Zr3Pd4Ga4 [Immm] | r²SCAN | Zr 4d PDOS per atom integrated over occupied states: 2.9 | Zr 4d-band center vs. EF (occupied states): -2.18 eV | Pd 4d PDOS per atom integrated over occupied states: 9.2 | Pd 4d-band center vs. EF (occupied states): -3.60 eV | Ga 4s PDOS per atom integrated over occupied states: 1.1 | Ga 4s-band center vs. EF (occupied states): -6.67 eV